formula, symmetry, system, functional, 3rd-order/2nd-order force ratio in percent for thermal displacements with classical statistics, four-phonon percentage of the total scattering rate of heat-carrying phonons, tunnelling contribution as a percentage of thermal conductivity
Pd1 Se2, P2₁/c, at T = 300 K, r2SCAN+rVV10, 17, 13, 1
Mg1 Ni1 O4 Pd1, Imma, at T = 300 K, r2SCAN+U, 15, 3, 1
SrCu(SeO3)2, C2/c, at 300 K, r2SCAN, 17, 11, 10
Ba1 Ge1 O6 Pt1, P312, at T = 300 K, r2SCAN, 15, 7, 3
Na5 O5 Ta1, C2/c, at T = 600 K, r2SCAN, 27, 13, 33
Ge12 Ni19, C2, at T = 300 K, r2SCAN, 20, 13, 48
Bi1 O3 Sc1, C2/c, at T = 600 K, r2SCAN, 21, 24, 43
Nd2Fe2O3Se2, I4/mmm, at 600 K, r2SCAN, 26, 24, 12